Computed values

r²SCAN+D3(BJ) gives rutile titanium dioxide (biaxial ε∥ = +0.5%, (001) plane) a calculated band gap of 2.23 eV. In experiments on unstrained TiO2 (rutile, P42/mnm), the band gap is 3.0 eV.